Simulation summary

| crystal | space group | theory | mean energy of the F centre's absorption band by TDDFT [eV] | photon energy of the lowest part of the F centre's band by TDDFT [eV] | splitting of the F centre's band by TDDFT [eV] |
|---|---|---|---|---|---|
| tetragonal LiCsSe | P4/nmm | TDDFT on the F centre (PBE0, in an embedded cluster) | 2.18 | 2.06 | 0.17 |
| cubic Al6Ca4O12S | I-43m | TDDFT on the F centre (PBE0, in an embedded cluster) | 2.75 | 2.755 | 0.00 |
| zincblende MgTe | - | TDDFT on the F centre (PBE0, in an embedded cluster) | 2.12 | 2.124 | 0.00 |
| zinc-blende BeS | F-43m | TDDFT on the F centre (PBE0, in an embedded cluster) | 3.03 | 3.03 | 0.00 |
| CsNaSe | P4/nmm | TDDFT on the F centre (PBE0, in an embedded cluster) | 2.32 | 2.237 | 0.12 |